Simulation summary

W2Mo2S5Se3 [Pm, no. 6]; PBE+D3(BJ); d_min(Mo–first shell) 2.400 Å; maximum first-shell Mo–neighbour separation r_max 2.530 Å
ZrTa2IrSi4 [Pm]; DFT-PBEsol; ΔEf -0.52 eV per atom
CdZnS2 [P3m1], +1.5% biaxial strain in the (0001) plane; GLLB-SC; electron effective mass m* 0.18 mₑ
FeRu [Pm-3m, no. 221]; revPBE; D(E) averaged from about 0.2 eV below to about 0.2 eV above EF 1.517 states/eV per atom; average Fermi velocity 3.121 10⁵ m/s; spin polarization near EF 13.11 %; elastic tensor component C11 260.3 GPa; largest atomic spin magnetic moment 2.859 Bohr magnetons
Sr3Ru2SnO9 [Cmmm], +1.5% biaxial strain in the (001) plane; DFT-PBE; D(E) averaged from about 0.4 eV below to about 0.4 eV above EF 0.326 states/eV per atom; spin polarization near EF -22.67 %; largest atomic spin magnetic moment 1.427 Bohr magnetons; mean in-plane stress σ∥ (positive = tensile) 4.760 GPa
GeSi3O8 [P2/m, no. 10], +2% biaxial strain parallel to (001); DFT (LDA); electron effective mass m* 0.41 mₑ
SrI2 [Fm-3m, no. 225], +3% (001) biaxial strain, out-of-plane dimension fixed; GLLB-SC; directionally averaged hole effective mass (harmonic mean) 0.705 mₑ
rhombohedral LaAlO3 [R-3c, no. 167], ε = +2.25% along [11-20], all other strain components zero; PBE0; calculated Eg 6.04 eV [experiment: unstrained LaAlO3 (perovskite, R-3c): band gap = 5.6 eV]
Ge3C [P3m1, no. 156]; WC; D(E) averaged from about 0.2 eV below to about 0.2 eV above EF 0.200 states/eV per atom; average Fermi velocity 4.529 10⁵ m/s
wurtzite SiGe [P6_3mc, no. 186]; DFT-PBEsol; calculated min. direct gap 0.299 eV
HfSi7C8 [P3m1, no. 156]; AM05; electron effective mass m* 1.24 mₑ
Li6SiWTe8 [P-42m, no. 111], +0.8% biaxial strain parallel to (001); DFT-PBE; strain energy Es 0.243 meV atom⁻¹; mean in-plane stress σ∥ (positive = tensile) 0.133 GPa
Ga3AsSb2 [I-4m2, no. 119], -1.2% uniaxial strain parallel to [001]; DFT (r2SCAN) (remark: doubtful: the differences between the cells may be largely numerical noise or rounding; without LO-TO splitting); highest optical phonon frequency at Γ 244 cm-1
La2VMoN4 [P-6m2, no. 187]; PET-MAD-S 1.6 (machine-learned potential); elastic tensor component C44 96.43 GPa; isotropic Poisson ratio (VRH) 0.266; longitudinal sound velocity vl (polycrystalline) 6.487 km s⁻¹; S-wave velocity of the polycrystalline material 3.663 km s⁻¹; Debye temperature (elastic) 523.2 K
In5P4Sb [R3m, no. 160], -3% biaxial strain parallel to (0001); DFT-PBEsol; strain energy Es 19.57 meV atom⁻¹; mean in-plane stress σ∥ (positive = tensile) -3.853 GPa
rock-salt VC; DFT-PBEsol (remark: without LO-TO splitting); highest optical phonon frequency at Γ 573 cm-1